Calculated properties

Mg3P2 in P-3m1, (11-20) surface, 10.3 Å film; PBEsol; calculated smallest direct gap: 0.810 eV; vs experiment: bulk Mg3P2 (Ia-3): band gap = 1.6 eV (approximate value)
Ir1 O2, (001) thin film, about 10 Å thick; HSE06 (remark: doubtful: this k-mesh is coarse for a metal); work function: 5.30 eV
rhombohedral As1 I1 Mg2 in No. 160, neutral Mg vacancy defect (VMg) (4-fold site), 28-atom cell; LAK (remark: doubtful: the moment doesn't fit the electron count, so bands are partly filled on this k-mesh); total spin magnetic moment of the cell: 1.004 μB; largest single-site spin moment (m_max): 0.377 μB
orthorhombic Ni1 Si1 in No. 59, (100) face, 4.4 Å film; optB88-vdW; N(E) within ~0.2 eV of E_F: 0.338 states/eV per atom